First-principles data

Calculations on the recoil ejection of F from the surface of (2×1)-reconstructed silicon (100) surface with one fluorine atom bonded to each dimer atom (kick 25° from the outward normal at a random open azimuth to the F atom, which has 1 F-Si bond to the surface and is outermost, 1.18 nm² cell at 0 K) with r2SCAN+rVV10 on r2SCAN geometries (remark: the same calculation in r2SCAN missed its lab check on differences between elements' cohesive energies) yield a frozen-atom removal energy (to take neutral F far away with every atom frozen) of 5.76 eV.